First-principles data

Q: What does r2SCAN+rVV10 give for the lanthanum silver oxide La3AgO in #62?
A: The density of states at the Fermi energy is 0.67 per eV per atom.